Simulation summary

ωB97X-D3(BJ) predicts that the gas-phase ligand exchange TiCpCl3 + AlH3 → TiHCpCl2 + AlH2Cl has a relative entropy ΔS of the singlet TS in step 2 of 2 at 298 K and 1 bar (separated reactants as zero) of -170.2 J/(mol K) and a vibrational zero-point term in H(TS) − H(separated reactants) for elementary step 2 of 2 along the singlet route of 11.1 kJ/mol. ωB97X-D3(BJ) gives the gas-phase ligand exchange Ru(Me-amd)2(CO)2 + Si2H6 → RuH(Me-amd)(CO)2 + CH3NC(CH3)N(CH3)SiH2SiH3 (Me-amd: N,N'-dimethylacetamidinate) a relative entropy ΔS of the singlet TS in step 1 of 2 at 298 K and 1 bar (separated reactants as zero) of -194.3 J/(mol K) and a vibrational zero-point term in H(TS) − H(separated reactants) for elementary step 1 of 2 along the singlet route of 8.6 kJ/mol.